amorphous indium-gallium oxide (1:5 In:Ga), Ga atom (bonded to 4 O; to 5 O without the defect; 2.09 Å from the defect) at an O vacancy (charge 0; the missing O was bonded to 3 Ga; nearest metals Ga at 1.4 Å, Ga at 1.7 Å, Ga at 2.1 Å, Ga at 3.1 Å and Ga at 3.6 Å) by LAK on r2SCAN geometries (remark: such values missed their lab check; a learned potential made the glass) => ⁷¹Ga quadrupole coupling constant (C_Q) 39.7 MHz
zinc monoxide (ZnO), phosphorus substitutional on oxygen, net spin moment: 1 μB for charge 0, 0 μB for charge -1 by HISS (remark: such values missed their lab check) => ΔE_rel at q = 0, initial geometry q = -1 0.71 eV, S (q = 0, from the q = -1 geometry) 21, effective vibrational quantum ħΩ at charge 0 along the generalized coordinate Q between charge states 0 and -1 28 meV, ΔE_rel at q = -1, initial geometry q = 0 0.78 eV, S (q = -1, from the q = 0 geometry) 21, effective vibrational quantum ħΩ at charge -1 along the generalized coordinate Q between charge states 0 and -1 31 meV
amorphous As2Se3, one NH3 molecule, at one cell's bottleneck, centred 2.09 Å from the nearest atom of the undisturbed glass, closest contact N to As 2.48 Å by r2SCAN on r2SCAN+rVV10 geometries (remark: not checked against measurements; a learned potential made the glass; a lower path may be missing) => activation energy for permeation, from the gas phase to the top of the easiest path through the glass 0.37 eV
dehydrated a-SiO₂ surface carrying free OH groups (1.4 per nm²) alongside strained, exposed Si atoms, surface O atom (bonded to 2 Si, and to Mg of the adsorbate; 0.5 Å below the adsorbate-free surface's top heavy atom) beside intact adsorbed MgCp2, adsorbate coverage of 0.69 per nm² by r2SCAN+rVV10 (remark: one small patch, and a learned potential made the glass; the surface is metastable, as it has a lower form; partly dissociated, with a bond stretched by over 18%; at best metastable, as a reacted form is lower) => shortest O–Si bond 1.64 Å, longest O-Si bond distance 1.99 Å, surface–adsorbate O–Mg bond length 1.97 Å
zircon-type hafnium(IV) silicate, fluorine substitutional on oxygen next to a titanium substitutional on hafnium, charge -1, Cs symmetry, atom: the defect's F, with 1 Si and 1 Hf as neighbours by r2SCAN => largest eigenvalue of the on-site force-constant matrix (all other atoms held fixed) 27.5 eV/Å², self-force constant along the middle principal axis with the rest of the lattice frozen 5.74 eV/Å², on-site force constant along the softest direction (all other atoms fixed) 3.05 eV/Å²
Si₂H₆* → SiH₃SiH₂* + H* on I-precovered, Si-terminated TaSi₂(10-12) (6.5 I/nm²), surface cell area 1.53 nm² by RPBE//rev-vdW-DF2 (remark: the surface itself rearranges; an adsorbed state may be short-lived; the layer rearranges into a higher form than its reference, and a lower one may exist; the search may have missed a lower arrangement of the layer; the reactant is unbound in this method, so this means little) => activation energy (Ea) relative to the adsorbed reactant state 1.99 eV
the reaction CHCHCCHCCH* + O* → CHCHCCHCC* + OH* on Ir(100) by RPBE//rev-vdW-DF2 (remark: not checked against measurements) => energy change of the surface reaction, each species adsorbed on its own 0.16 eV
surface reaction Mo(C₆H₆)₂* → Mo(cyclo[CCHCHCHCHCH])(C₆H₆)* + H* on Mo(110) with a preadsorbed CO coverage of 9.1 per nm², surface cell area 1.75 nm² by RPBE//rev-vdW-DF2 (remark: the barrier may be too low, as DFT didn't follow the whole path; any barrier to entering the layer is left out; DFT didn't follow the whole path) => apparent activation energy relative to the gas-phase reactant 1.59 eV